Within PBE0@PBE, SnS(010) in Pnma, No. 62 (8.0-Å-thick slab) is found to have an ionization potential (IP) of 5.83 eV. Experimentally, SnS (Pnma) has an ionisation energy of 4.71 eV (single crystal, 300 K, XPS).
An indium substitutional on zinc (In(Zn)) in Li2ZnGe in F-43m, No. 216 (substitution level 1/8) was studied in r²SCAN (remark: doubtful: it includes the strain energy of another functional's geometry), where its substitutional energy equals 1.31 eV.